DFT results

When GaRbCs2OS2 [#14] is calculated with r²SCAN, the formation enthalpy is -1.50 eV/atom.